Computed values

| formula | space group | method | remark | net spin moment [Bohr magnetons per atom] |
|---|---|---|---|---|
| orthorhombic K₂AgTaTe₂Se₂ | Fdd2 | r2SCAN+rVV10 | - | 0.00 |
| hexagonal Hf₆IrGa₂ | P-62m | r²SCAN | - | 0.00 |
| monoclinic BaLaBeO₃F | C2/m | r2SCAN+rVV10 | - | 0.00 |
| tetragonal Th₂SnO₅ | P4/nmm | r²SCAN | - | 0.00 |
| orthorhombic Sr₆C | Pnma | r2SCAN+D3 | the magnetic order is undecided | 0.04 |
| PbThI6 | P-31c | r2SCAN+rVV10 | - | 0.00 |
| tetragonal Zn₄BeS₅ | I-4m2 | r2SCAN+rVV10 | - | 0.00 |
| tetragonal CZTS | I-42m | HSE06 | - | 0.00 |
| tetragonal Lu₂RuAl | P4/mmm | r²SCAN | - | 0.00 |
| orthorhombic Tm₃Pt₃Ga₈ | Immm | r²SCAN | 4f moments left out | 0.00 |
| c-boron nitride | - | r2SCAN+D4 | - | 0.00 |
| orthorhombic MgGaI₃ | Pnma | r²SCAN | - | 0.00 |
| 2H-tungsten ditelluride | - | r²SCAN | - | 0.00 |
| monoclinic La₁₅Cu₁₆PdO₄₈ | Cm | r2SCAN+U | the magnetic order is undecided | 0.01 |
| tetragonal CdZn₃Sn₄N₈ | P-4m2 | r2SCAN+rVV10 | - | 0.00 |
| HfTe4 | P4/mcc | r2SCAN+rVV10 | - | 0.00 |
| triclinic Sr₁₃Nd₃Al₈Ta₈O₄₈ | P1 | r²SCAN | 4f moments left out; the magnetic order is undecided | 0.00 |
| scheelite-type lead tungstate | - | r²SCAN | - | 0.00 |
| monoclinic Au₉Ti₂₄N₁₆ | Cm | r²SCAN | - | 0.00 |
| rhombohedral Pb₂GaNbO₆ | R3 | r²SCAN | - | 0.00 |
| rhombohedral InRhS₃ | R3m | optB88-vdW | - | 0.00 |
| CuMg23Mo7ReN32 | Cm | r2SCANh | - | 0.00 |
| trigonal Hf₁₅N₁₆ | P-3m1 | r2SCAN+rVV10 | - | 0.00 |
| hexagonal platinum | P6₃/mmc | LDA | - | 0.00 |
| monoclinic LiW₃O₉F | Cc | r²SCAN | - | 0.00 |
| monoclinic BiInHf₂O₈ | P2 | r²SCAN | - | 0.00 |
| FeNi2Zn | Pmma | r²SCAN | - | 1.03 |
| cubic V₂TcFe | Fm-3m | r²SCAN | - | 0.24 |
| Ta6Au3N2 | P63/mcm | r²SCAN | - | 0.00 |
| monoclinic GdCuHg₆Zn₈Se₈S₈ | Cm | r2SCAN+rVV10 | the magnetic order is undecided | 0.22 |
| hexagonal Cs₂TcO₃F₃ | P6₃mc | r²SCAN | - | 0.00 |
| Sc2Pt11Bi4 | Amm2 | r²SCAN | - | 0.00 |